Computed values

Crystal & Space group & System & Theory & Remark & Result \\
\hline
Fe$_{3}$Al (110) & Fm$\bar{3}$m, No. 225 & d$_{slab}$ = 8.1 Å & PBE & - & surface energy 2.1 J/m2 \\
Ge$_{2}$SSe & Pmc2$_{1}$, No. 26 & two-dimensional crystal, 2 monolayers & SCAN & doubtful & electron affinity 3.6 eV \\
SnSi$_{5}$ & P3m1, No. 156 & - & PBE & - & formation energy 0.1 eV/atom \\
TaVO$_{5}$ (010) & P2$_{1}$/m, No. 11 & d$_{slab}$ = 7.4 Å & HSE06 & - & electron affinity 4.6 eV \\
YAlN$_{2}$ (11$\bar{2}$0) & R$\bar{3}$m, No. 166 & d$_{slab}$ = 4.8 Å & PBEsol & - & mean distance to the nearest neighbour 2.057 Å; distance between the film's outermost nuclei 3.422 Å; shortest distance between two atoms 1.915 Å \\
SnGe$_{9}$Si$_{2}$ & P3m1, No. 156 & Sb dopant on a Sn site, substitution level 1/4 & PBEsol & - & substitution energy 0.4 eV \\
Bi2Sb2SeTe5 & Pm & sheet, 1 layer & r2SCAN+D3(BJ) & doubtful & hole mass (harmonic mean over directions) 0.559 m_e \\
SrPd$_{2}$P$_{2}$ (100) & I4/mmm, No. 139 & d$_{slab}$ = 4.2 Å & PBEsol & - & surface energy 0.9 J/m2 \\
fcc Ca & Fm-3m & (110) surface, 5.8 Å film & WC & doubtful: it includes the strain energy of another functional's geometry & surface energy 0.6 J/m2 \\
Al2PAs & R3m & (11-20) surface, 5.9 Å film & revPBE & doubtful: it includes the strain energy of another functional's geometry & surface energy 0.7 J/m2 \\
WC-type NbN & - & neutral Nb vacancy, niobium-rich, 36 atoms/cell & r2SCAN & - & formation energy 3.8 eV \\
ScBiSSeTe & - & sheet & PBE & doubtful & hole mass (harmonic mean over directions) 0.290 m_e \\
GaZrP$_{2}$F & Amm2, No. 38 & - & PBEsol & - & volume 19 Å³/atom \\
Zr$_{3}$Sn$_{3}$N$_{8}$ & R$\bar{3}$m, No. 166 & - & PBEsol & - & density 6.571 g/cm³; mean distance to the nearest neighbour 2.121 Å; lattice constant a 6.443 Å; lattice constant c 15.64 Å; mean distance from Zr to its 6 nearest neighbours 2.197 Å \\
MgSnSTe & R3m, No. 160 & - & HSE06@PBE & - & calculated band gap 0.5 eV \\
NiGe & - & (010) slab, roughly 10 Å in thickness, outermost Ni sites occupied by Co & PBE & - & net magnetic moment 0.1 μB/atom \\